PBEsol with a finer k-mesh on r²SCAN+rVV10 geometries run on a shorted capacitor of monoclinic (P21/c) Hf0.5Zr0.5O2 (001) between Rh(110) electrodes, 8 cation planes thick, ordered alloy, clamped to the polar phase's lattice, twofold axis a along the polar phase's long axis, fcc Rh strained to fit the film, abrupt single-domain model (remark: not checked against measurements) finished: energy relative to the same capacitor with a polar film = -49 meV per formula unit